{"formula": "ordered LuScS2Br0.5Cl1.5", "sg": "Fmm2", "xc": "optB86b-vdW", "remark": "doubtful: it includes the strain energy of another functional's geometry", "ΔH_mix relative to LuScS2Br2 (Pmm2) and LuScS2Cl2 (Pmm2) [meV/atom]": 3.149}
{"formula": "Ca3GaN", "sg": "Pm-3m", "xc": "r²SCAN", "remark": "doubtful: two programs disagree under PBEsol", "λep": 0.352}
{"formula": "AuPb2I7", "sg": "P-1", "xc": "MACE-MPA-0+D3(BJ) (machine-learned potential)", "shear modulus (VRH average) [GPa]": 7.47, "aggregate Young's modulus Y (VRH) [GPa]": 19.20, "Hill-averaged Poisson ratio": 0.285, "polycrystalline P-wave velocity [km/s]": 1.971, "isotropic aggregate VS [km/s]": 1.080, "Debye temperature ΘD from the average sound velocity [K]": 105.8}
{"formula": "ordered Mg0.5Cd0.25Zn0.25O", "sg": "P-4m2", "case": "uniaxial [001] strain of +0.5%", "xc": "BLYP", "theoretical minimum direct band gap [eV]": 1.400}
{"formula": "RuWV4", "sg": "Cmmm", "xc": "HSE06", "average volume per atom [Å³ per atom]": 13.4}
{"formula": "ordered Cs0.5Rb0.5KSe", "sg": "P4mm", "xc": "r²SCAN", "lowest ω_opt(Γ) (< 0 if imaginary) [1/cm]": 36.65, "mean electronic dielectric constant ε∞": 3.423, "mean long-wavelength refractive index": 1.850, "birefringence Δn (ne − no)": 0.033}
{"formula": "SrZnAs", "sg": "C2/m", "xc": "r²SCAN", "directionally averaged hole effective mass (harmonic mean) [m_e]": 0.651}
{"formula": "Cu2RhW", "sg": "P4/mmm", "xc": "HSE06", "bulk modulus K [GPa]": 211}
{"formula": "Ru2Nb", "sg": "P-6m2", "xc": "PBEsol", "remark": "without LO-TO splitting", "highest-frequency Γ mode without LO–TO splitting [1/cm]": 263}
{"formula": "SnHgAg2S2Te2", "sg": "Fmm2", "xc": "HSE06", "theoretical minimum direct band gap [eV]": 0.343}
{"formula": "NbYO4", "sg": "C2/m", "xc": "PBEsol", "CBM effective mass [m_e]": 1.20}
{"formula": "Al3Ni2Rh", "sg": "P4/mmm", "xc": "r2SCAN-L", "electronic density of states near the Fermi level (within about 0.2 eV) [states/eV per atom]": 0.394}
{"formula": "SrRbSbCl6", "sg": "P312", "xc": "PET-OMAD-S+D3(BJ) (machine-learned potential)", "remark": "doubtful: it relaxed to a cell whose proportions differ from the given one's by over 8%", "average volume per atom [Å³ per atom]": 32.3}
{"formula": "ZrCuAl", "sg": "P63/mmc", "xc": "PBEsol", "remark": "without LO-TO splitting", "highest-frequency Γ mode without LO–TO splitting [1/cm]": 350}
{"formula": "Pd3Pt2", "sg": "I4/mmm", "case": "ε_biax = +1.5% in the (110) plane", "xc": "rev-vdW-DF2", "electronic density of states near the Fermi level (within about 0.2 eV) [states/eV per atom]": 1.935}
{"formula": "SrPtZnAl2", "sg": "I4mm", "xc": "r²SCAN", "average volume per atom [Å³ per atom]": 20.3}
{"formula": "GaY", "sg": "Cmcm", "xc": "rev-vdW-DF2", "electronic density of states near the Fermi level (within about 0.2 eV) [states/eV per atom]": 0.852, "mean Fermi velocity ⟨vF⟩ [10⁵ m/s]": 2.862}
{"formula": "Ni5Co4", "sg": "I4/mmm", "xc": "MACE-MPA-0 (machine-learned potential)", "remark": "without LO-TO splitting", "highest-frequency Γ mode without LO–TO splitting [1/cm]": 248}
{"formula": "AlBNP", "sg": "Pmc21", "xc": "r²SCAN", "average volume per atom [Å³ per atom]": 11.6}
{"formula": "CuZrSi2", "sg": "P4/nmm", "xc": "PBEsol", "remark": "without LO-TO splitting", "highest-frequency Γ mode without LO–TO splitting [1/cm]": 365}
{"formula": "AlCuNiZr", "sg": "F-43m", "xc": "PBEsol", "average volume per atom [Å³ per atom]": 14.3}
{"formula": "PdLaGeO", "sg": "P4/nmm", "xc": "MACE-MPA-0 (machine-learned potential)", "remark": "doubtful: it relaxed to a cell whose proportions differ from the given one's by over 8%", "formation energy per atom [eV/atom]": -1.64}
{"formula": "AgPtIn2", "sg": "P4/mmm", "xc": "HSE06", "electronic density of states near the Fermi level (within about 0.2 eV) [states/eV per atom]": 0.245}
{"formula": "Ba2CdWO6", "sg": "I4/m", "xc": "N12-SX", "theoretical minimum direct band gap [eV]": 5.015}